Calculated properties

Calculations on ordered CaTe0.75Se0.25 (Pm-3m) with GGA-PBEsol yield a cell parameter a of 6.204 Å, a crystallographic density D_x of 4.325 g/cm³ and an average distance from each atom to its closest neighbor of 3.102 Å. Calculations on ordered Sc0.5In0.5N (R-3m) (biaxially strained by +3% in the (11-20) plane) with GGA-PBEsol yield a cell parameter a of 3.310 Å, a lattice parameter c of 16.02 Å, a crystallographic density D_x of 6.299 g/cm³, an average distance from each atom to its closest neighbor of 2.277 Å, a smallest first-neighbour distance of scandium of 2.257 Å and a longest Sc bond length in the first coordination shell of 2.308 Å.